Crystal, Space group, Theory, Result
monoclinic Ba2CuCr2F14, "C2/c, monoclinic", r2SCAN+U shifted to the HSE06 gap, "RI (long-wavelength limit) 1.82; ε∞ 3.30; refractive index n (λ = 589 nm) 4.20; optical anisotropy Δn in the long-wavelength limit 0.288; birefringence value (Δn) at λ = 589 nm 3.323; E_onset (direct absorption, α = 1/μm) 2.12 eV"
orthorhombic SrLaON, "Pbcm, orthorhombic", r²SCAN, average volume of strontium atoms by Bader partitioning 19.3 Å^3; average volume of lanthanum atoms by Bader partitioning 22.6 Å^3; average volume of oxygen atoms by Bader partitioning 20.0 Å^3; average volume of nitrogen atoms by Bader partitioning 21.9 Å^3